Computed values

Calculations on Zr2VTe4 (No. 12) with r2SCAN+rVV10 yield a volume of 26.1 Å³ per atom.
Calculations on Sc6Si2C (Fm-3m) with DFT-r2SCAN yield a volume of 18.7 Å³ per atom.
Calculations on Cu2MnGa (No. 225) with DFT-r2SCAN yield a volume of 12.9 Å³ per atom.
With DFT-r2SCAN, we obtain for Zr2Cr4Ga3N3 (No. 15) a volume of 12.4 Å³ per atom.